Calculated properties

formula & space group & functional & result \\
\hline
Cu$_5$(NH$_3$)$_4$(CN)$_6$ & P2$_1$/c & r²SCAN+rVV10 shifted to the HSE06 gap & E$_{onset}$ (direct absorption, α = 1/μm) 3.42 eV; computed absorption onset relative to the band gap 0.40 eV; E$_{onset}$ (direct absorption, α = 10/μm) 4.99 eV; α$_{dir}$(589 nm) 0.00 per μm; maximum theoretical PV efficiency for a 0.5-micrometer-thick absorber (direct absorption only) 1.8 % \\
CdZn$_4$Te$_4$S & Imm2 & r²SCAN+rVV10 & ⟨q$_{Bader}$⟩(Cd) 0.77 e; ⟨q$_{Bader}$⟩(Zn) 0.64 e; ⟨q$_{Bader}$⟩(Te) -0.60 e; ⟨q$_{Bader}$⟩(S) -0.94 e \\
La6Ni3Zn & P21/m & r2SCAN & net spin moment 0.1 μ_B/atom \\
Tutton salt Cs$_2$Cr(SO$_4$)$_2$·6H$_2$O & - & r²SCAN+U shifted to the HSE06 gap & E$_{onset}$ (direct absorption, α = 1/μm) 6.17 eV; computed absorption onset relative to the band gap 2.20 eV; E$_{onset}$ (direct absorption, α = 10/μm) 9.15 eV; α$_{dir}$(589 nm) 0.00 per μm; maximum theoretical PV efficiency for a 0.5-micrometer-thick absorber (direct absorption only) 0.0 % \\
Cs2CrTe3O12 & R-3m & r2SCAN & average QTAIM atomic volume of Cs 32.7 Å^3; average QTAIM atomic volume of Cr 6.8 Å^3; average QTAIM atomic volume of Te 8.5 Å^3; average QTAIM atomic volume of O 13.4 Å^3 \\
Sr$_3$Mg$_2$Zn$_4$ & C2/m & r2SCAN & reflectance (λ = 450 nm) 62 %; reflectance (λ = 550 nm) 72 %; reflectance (λ = 633 nm) 69 %; reflectance (λ = 650 nm) 69 % \\
Mg4B6O12Se & I-43m & r2SCAN & ⟨q$_{Bader}$⟩(Mg) 1.74 e; ⟨q$_{Bader}$⟩(B) 2.45 e; ⟨q$_{Bader}$⟩(O) -1.67 e; ⟨q$_{Bader}$⟩(Se) -1.62 e \\
Sc$_2$Te$_5$O$_{13}$ & P-1 & r²SCAN+rVV10 & stiffness matrix element C$_{44}$ 30.7 GPa; stiffness matrix element C$_{55}$ 47.1 GPa; stiffness matrix element C$_{66}$ 34.0 GPa; stiffness matrix element C$_{14}$ 5.0 GPa; stiffness matrix element C$_{15}$ -7.5 GPa; stiffness matrix element C$_{16}$ -8.0 GPa \\
Nd$_2$OSeF$_2$ & P6$_3$/m & r²SCAN shifted to the HSE06 gap & n$_∞$ 2.12; high-frequency relative permittivity 4.51; refractive index at a wavelength of 589 nm 2.20; birefringence in the long-wavelength limit 0.099; optical anisotropy Δn (589 nm) 0.121; ν$_d$ 21 \\
Y$_5$Sb$_3$F & P6$_3$/mcm & r2SCAN & electric field gradient V$_{zz}$ at Sb 7.23 ×10²¹ V/m²; Sb quadrupolar asymmetry parameter η$_Q$ 0.02; unsigned quadrupole coupling constant (QCC) of Sb 95.0 MHz; highest zero-field quadrupole resonance frequency of the Sb nuclei 28.5 MHz; electric field gradient V$_{zz}$ at F 0.96 ×10²¹ V/m²; F quadrupolar asymmetry parameter η$_Q$ 0.00 \\
Yb(NO$_3$)$_3$ & P2$_1$/c & r²SCAN+rVV10 & energy above the convex hull 0.0 meV atom⁻¹; atomisation energy per atom 4.24 eV per atom; density ρ 3.85 g cm⁻³; formation energy with SOC -0.993 eV per atom \\
Ca$_2$MgPt$_3$Si$_4$ & P-4m2 & r2SCAN & partial DOS of Ca 3d states at E$_F$ per eV and Ca atom 0.32; partial DOS of Pt 5d states at E$_F$ per eV and Pt atom 0.27; partial DOS of Si 3p states at E$_F$ per eV and Si atom 0.46 \\
CaLa$_2$Se$_4$ & Cmcm & r²SCAN+rVV10 shifted to the HSE06 gap & a-axis refractive index at 589 nm 2.73; RI at 589 nm (along b) 2.74; refractive index along the c axis at 589 nm 2.65 \\
SrCu$_2$Se$_2$ & P-3m1 & r2SCAN & first-neighbor distance r(Cu–Se) 2.50 Å; first-neighbor distance r(Sr–Se) 3.07 Å \\
KVP2O7 & P21/c & r²SCAN+U & stiffness matrix element C$_{44}$ 27.8 GPa; stiffness matrix element C$_{55}$ 33.4 GPa; stiffness matrix element C$_{66}$ 68.7 GPa; stiffness matrix element C$_{15}$ 1.3 GPa; stiffness matrix element C$_{25}$ 6.5 GPa; stiffness matrix element C$_{35}$ -6.0 GPa \\
Li$_4$HfVO$_6$ & C2 & r²SCAN+U & average QTAIM atomic volume of Li 3.0 Å^3; average QTAIM atomic volume of Hf 9.7 Å^3; average QTAIM atomic volume of V 6.8 Å^3; average QTAIM atomic volume of O 13.9 Å^3 \\
Na$_3$Gd$_2$(BO$_3$)$_3$ & Amm2 & r2SCAN & energy above the convex hull 3 meV atom⁻¹; atomisation energy per atom 6.11 eV per atom; density ρ 4.81 g cm⁻³ \\
C$_{10}$H$_{24}$Br$_3$HgN & P-1 & r²SCAN+rVV10 & formation enthalpy -0.2 eV per atom \\
La6Co13Sn & I4/mcm & r2SCAN & magnetic moment at the Sn site -0.04 μB \\
Y$_3$As$_2$S & P-3m1 & r2SCAN & interband contribution to ε$_2$ at 0.5 eV 0.69; interband contribution to ε$_2$ at 0.75 eV 0.35; interband contribution to ε$_2$ at 1 eV 0.22; interband contribution to ε$_2$ at 1.25 eV 0.17; interband contribution to ε$_2$ at 1.5 eV 0.15; interband contribution to ε$_2$ at 2 eV 3.4 \\
half-Heusler YAuPb & - & r2SCAN & interband contribution to ε$_2$ at 0.5 eV 8.7; interband contribution to ε$_2$ at 0.75 eV 11; interband contribution to ε$_2$ at 1 eV 12; interband contribution to ε$_2$ at 1.25 eV 15; interband contribution to ε$_2$ at 1.5 eV 25; interband contribution to ε$_2$ at 2 eV 31 \\
ScNbRh$_2$Bi$_2$ & Pmn2$_1$ & r2SCAN & bulk modulus B 129 GPa \\
V$_5$IrPt$_4$ & P4/mmm & r2SCAN & plasma frequency ω$_p$ 4.12 eV; square root of the mean-square Fermi velocity 3.83 ×10⁵ m/s; ρ·λ 12.1 ×10⁻¹⁶ Ω m²; lowest plasma frequency ω$_p$ 3.42 eV; largest intraband plasma frequency 4.42 eV; resistivity scaling figure of merit ρλ for the best axis 10.3 ×10⁻¹⁶ Ω m² \\
Cr$_4$ZnGeC$_2$ & P-6m2 & r2SCAN & electric field gradient V$_{zz}$ at Zn -10.2 ×10²¹ V/m²; Zn quadrupolar asymmetry parameter η$_Q$ 0.00; unsigned quadrupole coupling constant (QCC) of Zn 30.2 MHz; highest zero-field quadrupole resonance frequency of the Zn nuclei 9.07 MHz; electric field gradient V$_{zz}$ at Ge -19.9 ×10²¹ V/m²; Ge quadrupolar asymmetry parameter η$_Q$ 0.00 \\